{"formula": "intermetallic LaSc₂Ga₆", "sg": "P6/mmm, hexagonal", "xc": "DFT-r2SCAN", "remark": "metallic, and in good metals electrons carry most of the heat", "ratio of bulk to shear moduli (K/G)": 1.54, "longitudinal speed of sound [km s⁻¹]": 5.03, "transverse sound velocity [km s⁻¹]": 2.97, "average acoustic velocity [km s⁻¹]": 3.29, "characteristic Debye temperature Θ [K]": 358, "glass limit of κ_lat [W/mK]": 0.81}
{"formula": "intermetallic Pd₃ZnIn₂", "sg": "P4/mmm, tetragonal", "xc": "DFT-r2SCAN", "bare plasma frequency ωpl [eV]": 7.16, "root-mean-square Fermi velocity [×10⁵ m/s]": 9.97, "ρλ [×10⁻¹⁶ Ω m²]": 9.78, "lowest plasma frequency ωp [eV]": 6.79, "max. plasma freq. [eV]": 7.34, "resistivity–mean free path product along the best axis [×10⁻¹⁶ Ω m²]": 9.08}
{"formula": "intermetallic Ca₂IrAu₃Ga₄", "sg": "P-4m2, tetragonal", "xc": "DFT-r2SCAN", "imaginary part of the interband dielectric function at 3 eV": 7.4, "imaginary part of the interband dielectric function at 5 eV": 6.4}
{"formula": "intermetallic Zn₂Al₂Sn", "sg": "I4/mmm, tetragonal", "case": "119Sn Mössbauer spectroscopy", "xc": "DFT-r2SCAN", "tin isomer shift referenced to SnO₂ or CaSnO₃ [mm/s]": 2.84, "quadrupole splitting ΔEQ of Sn [mm/s]": -0.10}
{"formula": "lithium thallium chloride (Li₃TlCl₆)", "sg": "R3, rhombohedral", "xc": "DFT-r2SCAN", "Tl-site Vzz [×10²¹ V/m²]": 1.49, "electric field gradient asymmetry η at the thallium nucleus": 0.00}
{"formula": "CsCuI2Cl6", "sg": "P-1", "xc": "r2SCAN+rVV10", "NN Cu–Cl separation [Å]": 2.18, "NN I–Cl separation [Å]": 2.43, "NN Cs–Cl separation [Å]": 3.48}
{"formula": "Pr₄Na₂O₂Cl₉", "sg": "P2₁/m, monoclinic", "xc": "DFT-r2SCAN", "width of the fully spin-polarized energy window below the VBM [eV]": 4.40, "onset of opposite-spin states above the bottom of the conduction band [eV]": 0.01}
{"formula": "lithium dysprosium double tungstate", "sg": "P2/c, monoclinic", "xc": "DFT-HSE06", "remark": "4f levels left out", "calculated energy gap [eV]": 5.11}
{"formula": "Nb₃GeC₂", "sg": "P6₃/mmc, hexagonal", "xc": "DFT-r2SCAN", "reflectivity (450 nm) [%]": 51, "reflectivity (550 nm) [%]": 59, "reflectivity (633 nm) [%]": 58, "reflectivity (650 nm) [%]": 59}
{"formula": "silver manganese zirconium oxide (Ag₃Mn₄ZrO₁₂)", "sg": "Im-3, cubic", "xc": "r2SCAN+U", "NN Mn–O separation [Å]": 1.94, "NN Ag–O separation [Å]": 2.15, "NN Zr–O separation [Å]": 2.46}
{"formula": "intermetallic La₃Pd₇Ga₂", "sg": "I4/mmm, tetragonal", "xc": "DFT-r2SCAN", "mean atomic volume [Å³/atom]": 20.2}
{"formula": "Nb2AsP", "sg": "Imm2", "xc": "DFT-r2SCAN", "bulk modulus B0 [GPa]": 183}
{"formula": "C₁₆H₁₈O₈Zn", "sg": "C2, monoclinic", "xc": "r2SCAN + spin-orbit coupling", "spin splitting of the valence band [meV]": 0.00, "spin-orbit-induced spin splitting in the conduction band [meV]": 0.00}
{"formula": "U2Ir2In", "sg": "P4/mbm", "xc": "DFT-r2SCAN", "In-site Vzz [×10²¹ V/m²]": 7.87, "electric field gradient asymmetry η at the indium nucleus": 0.00, "magnitude of the In quadrupole coupling constant [MHz]": 147, "highest NQR transition frequency for In [MHz]": 24.5}
{"formula": "C₇H₁₄ClNO₂", "sg": "P2₁/m, monoclinic", "xc": "r2SCAN+rVV10 shifted to the HSE06 gap", "direct optical absorption onset E_onset at 1 μm⁻¹ [eV]": 6.85, "calculated excess of the optical onset over the energy gap [eV]": 0.15, "direct optical absorption onset E_onset at 10 μm⁻¹ [eV]": 7.91, "direct-transition absorption coefficient α(589 nm) [per μm]": 0.00, "ideal solar cell efficiency for a 0.5 μm thick absorber with direct absorption only [%]": 0.0}
{"formula": "Ca₄GeSi", "sg": "R-3m, rhombohedral", "xc": "DFT-r2SCAN", "mean atomic volume [Å³/atom]": 30.7}